Simulation summary

DFT-PBEsol gives ordered LaFeSi0.75Ge1.25 (Cm, No. 8) a formation energy of -0.7 eV/atom.
DFT-PBEsol gives IrY8Zn2 (C2/m, No. 12) a formation energy of -0.3 eV/atom.
DFT-PBEsol predicts that Cu4Zn2Sn2SeS3Te4 (Cm) has a formation energy of -0.3 eV/atom.
DFT-HSE06 predicts that Au6CrPd2 (C2/m, No. 12) (remark: not the ground state; doubtful: it includes the strain energy of another functional's geometry) has a formation energy of -0.1 eV/atom.
DFT-r2SCAN predicts that CdGeInSe4Tl (I222, No. 23) has a formation energy of -0.5 eV/atom.
DFT-PBEsol gives Ca4IrPt (C2/c, No. 15) a formation energy of -0.5 eV/atom.
HSE06+D3(BJ) gives La4MoSeS2Te8 (Cm) (remark: doubtful: it includes the strain energy of another functional's geometry) a formation energy of -1.1 eV/atom.
DFT-PBEsol predicts that Ag4Cu2Ni3 (Cm) has a formation energy of 0.1 eV/atom.